compound & symmetry & system & functional & result & measured \\
\hline
RuTeSe & P213 & temperature: 600, carriers: holes, doping: 19 & AMSET, without screening, in r2SCAN with spin-orbit coupling & p-type carrier mobility at 600 K computed with AMSET 7 cm² V⁻¹ s⁻¹; S (AMSET, p = 10¹⁹ cm⁻³, T = 600 K) 657 μV K⁻¹ & - \\
cesium hexafluorobromate (CsBrF6) & R-3 & (11-20) surface plane & r2SCAN+rVV10 & valence band maximum below the vacuum level 8.25 eV & - \\
1T-vanadium(II) chloride & - & (0001) surface plane & r2SCAN+rVV10 & valence band maximum below the vacuum level 5.41 eV & - \\
ordered TiSe1.5S1.5 & Pm & - & r2SCAN+rVV10 & theoretical Eg 0.07 eV & - \\
Na3Pt4Ge4 & I-43m & - & r²SCAN & r2SCAN electron-phonon resistivity at 300 K in the lowest-resistivity direction 27.36 μΩ·cm & - \\
terbium(III) telluride (Tb2Te3) & Fddd & - & HSE & theoretical density 6.55 g/cm^3; decomposition energy (negative if stable) -78 meV per atom & - \\
Sb2TeBr & R-3m & - & HSEsol & V/N 32.4 A^3/atom & - \\
zircon-type ScPO4 & I41/amd & (310) surface & r²SCAN & surface formation energy 0.92 J m-2 & - \\
W3TeO12 & P1 & - & r²SCAN & compression modulus 64 GPa & - \\
DyScSb & P4/nmm & - & r2SCAN, from the optical spectrum & conduction-electron plasma energy 2.95 eV & - \\
Ti4PN3 & P63/mmc & - & r2SCAN+DMFT at 600 K with no U on the anions, paramagnetic, from the conductivity under 0.5 eV & plasma energy ħω_p from σ1(ω) below 0.5 eV in dynamical mean-field theory 4.29 eV & - \\
alpha-zirconium oxide phosphate & - & - & r²SCAN & electronic contribution to the dielectric constant from r2SCAN 3.23 & - \\
Sr2Cu3O5 & Cmmm & - & r2SCAN+U & G-modulus 57 GPa; Young's modulus 148 GPa & - \\
Sr4Rh & Cmce & (0 1 0) surface plane & r2SCAN+rVV10 & surface formation energy 0.37 J m-2 & - \\
1T-silicon ditelluride & P-3m1 & - & r²SCAN & Fermi velocity (RMS average) 5.15 10⁵ m/s; a-axis plasma energy ħω_p 4.12 eV; b-axis plasma energy ħω_p 4.12 eV; unscreened plasma frequency along c 2.23 eV; mean in-plane plasma energy ħω_p from r²SCAN 4.12 eV & - \\
Nb3Mo & Pm-3m & - & r²SCAN & current spin polarization P (majority minus minority) 0.00 %; minimum plasma frequency over all directions 7.14 eV; maximum directional plasma frequency ωp,max 7.14 eV; resistivity × mean free path (ρλ) 5.4 10⁻¹⁶ Ω m²; ρλ along the best axis 5.4 10⁻¹⁶ Ω m²; ρλ along the worst axis 5.4 10⁻¹⁶ Ω m² & - \\
YHfNi & P4/nmm & - & r2SCAN+rVV10 & theoretical density 8.50 g/cm^3; decomposition energy (negative if stable) 29 meV per atom; cohesive energy per atom 5.62 eV atom⁻¹; N(EF) 0.96 per eV per atom & - \\
scandium oxide (Sc2O3) & R-3c & - & r²SCAN & E_f -3.83 eV atom⁻¹ & Sc2O3 (cubic, Ia-3): formation enthalpy -1909 kJ/mol, or -3.957 eV/atom \\
ordered Mg0.75Cd0.25O & Cm & - & r²SCAN & magnetic moment per atom 0.00 μ_B/atom & - \\
FeCo5Ga4 & R-3m & wavelength: 633, thickness: 10 & r²SCAN & b* (yellowness/blueness) 7; metric chroma (C*) 9; solar absorptance αs (flat surface) 42 %; daylight transmittance at a film thickness of 10 nm 21 %; hyperbolic bandwidth 0.04 eV; polarised reflectance contrast ΔR at 633 nm 0 points & - \\
RhSbSe & P213 & (2 1 0) surface plane & r2SCAN+rVV10 & surface formation energy 1.49 J m-2 & - \\
Pb2MgUO6 & P21/c & - & r²SCAN & theoretical Eg 1.47 eV & - \\
Y2Ni4AlSi3 & P-4m2 & - & GGA-PBEsol & G-modulus 69 GPa; Young's modulus 178 GPa & - \\
KTi(HPO4)(PO4) & Pc & temperature: 300 & r2SCAN+U & phonon thermal conductivity in the c direction at 300 K from the BTE with r2SCAN+U force constants 1.35 W/(m·K) & - \\